cubic KLaMgO6W (space group F-43m)
functional: DFT (LDA)
remark: doubtful: it includes the strain energy of another functional's geometry
formation energy: -2.95 eV per atom

alpha-Cl3Gd2N
functional: PBE+U
formation energy: -2.48 eV per atom